Formula	System	Method	Remark	Result
the reaction CHCHNH2* → CHCHNH* + H* on Al-terminated Ni2Al3(10-11)	-	rev-vdW-DF2	-	d(N–H) at the transition state for the bond being cleaved 1.43 angstrom; magnitude of the TS imaginary frequency with the slab atoms held fixed 1348 cm-1; q_ads(TS), net Bader charge -1.51 e; ZPE difference between transition state and initial state -0.18 eV
CH3NH* → CH3N* + H* on Al/Ru-terminated RuAl(110)	-	rev-vdW-DF2	-	d(N–H) at the transition state for the bond being cleaved 1.33 angstrom; magnitude of the TS imaginary frequency with the slab atoms held fixed 1003 cm-1; q_ads(TS), net Bader charge -0.79 e; ZPE difference between transition state and initial state -0.17 eV
reaction Hf(N(CH3)2)3(NH)* → Hf(HN(CH3)2)(N(CH3)2)2N* on Hf/N-terminated HfN(100)	-	rev-vdW-DF2	-	d(N–H) at the transition state for the bond being cleaved 1.37 angstrom; N–H distance in the transition state, forming bond 1.33 angstrom; magnitude of the TS imaginary frequency with the slab atoms held fixed 1466 cm-1; q_ads(TS), net Bader charge -1.00 e; ZPE difference between transition state and initial state -0.03 eV
the reaction NH2* + O* → NH* + OH* on Mo/Si-terminated tetragonal MoSi2(110)	-	rev-vdW-DF2	-	d(N–H) at the transition state for the bond being cleaved 2.13 angstrom; H–O distance in the transition state, forming bond 0.98 angstrom; magnitude of the TS imaginary frequency with the slab atoms held fixed 173 cm-1; q_ads(TS), net Bader charge -2.05 e; ZPE difference between transition state and initial state -0.06 eV
surface reaction NH3* + Cl* → NH2* + HCl* on the Al-terminated NiAl(100) surface	-	rev-vdW-DF2	a reactant or product has no intact minimum	d(N–H) at the transition state for the bond being cleaved 1.74 angstrom; H–Cl distance in the transition state, forming bond 1.39 angstrom; magnitude of the TS imaginary frequency with the slab atoms held fixed 210 cm-1; q_ads(TS), net Bader charge -0.96 e; ZPE difference between transition state and initial state -0.15 eV
reaction HiPr-amd* → iPr-amd* + H* on Al/Cu-terminated η2-CuAl(001) (axes b < c < a)	HiPr-amd: N,N'-diisopropylacetamidine, iPr-amd: N,N'-diisopropylacetamidinate	rev-vdW-DF2	the barrier may be far too high, as the path may not begin at the reactant's lowest pose	d(N–H) at the transition state for the bond being cleaved 1.51 angstrom; magnitude of the TS imaginary frequency with the slab atoms held fixed 1249 cm-1; q_ads(TS), net Bader charge -0.87 e; ZPE difference between transition state and initial state -0.19 eV